First-principles data

Ca2LaTi2N5 in I4/mmm was studied in r2SCAN, where its shear modulus equals 51.4 GPa and its Young's modulus equals 138 GPa.
Within r2SCAN, orthorhombic Ta<sub>14</sub>NbRh in No. 65 is found to have a shear modulus of 64 GPa and a Young's modulus of 175 GPa.
Within r2SCAN, triclinic LiV<sub>4</sub>TlC<sub>42</sub>S<sub>8</sub> in No. 1 is found to have a shear modulus of 65 GPa and a Young's modulus of 156 GPa.
Within r2SCAN, rhombohedral LiSbN<sub>2</sub> in No. 166 is found to have a shear modulus of 77 GPa and a Young's modulus of 189 GPa.
β-molybdenum monoboride was studied in r2SCAN, where its shear modulus equals 207 GPa and its Young's modulus equals 513 GPa. When MoB (α, I41/amd) is measured, the Young's modulus is 345 GPa (298 K).
cubic MnTi<sub>3</sub>N<sub>4</sub> in No. 221 was studied in PBEsol, where its shear modulus equals 184 GPa and its Young's modulus equals 454 GPa.
Mn2TaSi in Fm-3m was studied in r2SCAN, where its shear modulus equals 129 GPa and its Young's modulus equals 331 GPa.
Within r2SCAN+U, monoclinic Li<sub>22</sub>Co<sub>11</sub>O<sub>20</sub>F<sub>4</sub> in No. 5 is found to have a shear modulus of 54 GPa and a Young's modulus of 138 GPa.
hexagonal Sc<sub>6</sub>CoSb<sub>2</sub> in No. 189 was studied in PBEsol, where its shear modulus equals 46 GPa and its Young's modulus equals 116 GPa.
Within r2SCAN+U, cubic Bi<sub>2</sub>Mn<sub>3</sub>O<sub>9</sub> in No. 197 is found to have a shear modulus of 65 GPa and a Young's modulus of 165 GPa.
rhombohedral ordered W<sub>0.5</sub>Mo<sub>0.5</sub>Fe in No. 160 was studied in r2SCAN, where its shear modulus equals 97 GPa and its Young's modulus equals 252 GPa.
tetragonal Cs<sub>3</sub>MnCl<sub>5</sub> in No. 140 was studied in r2SCAN+U, where its shear modulus equals 8 GPa and its Young's modulus equals 19 GPa.